DFT results

We ran DFT-r2SCAN on hexagonal Ba2(HF)3(AsF6)(BF4)2F [P6_3/mmc] and found that its valence-band separation E_v1 − E_v2 is 0.00 eV.